DFT-r2SCAN run on amorphous In₂O₃, O atom (bonded to 4 In; 3.56 Å from the defect) at an O vacancy (charge 0; the missing O was bonded to 4 In; nearest metals In at 2.0 Å, In at 2.2 Å, In at 2.5 Å, In at 2.5 Å and In at 3.4 Å) (remark: such values missed their lab check; a learned potential made the glass; it may ionize in a larger cell) finished: ¹⁷O quadrupolar coupling constant C_Q = -3.25 MHz, asymmetry parameter η of the electric field gradient tensor = 0.89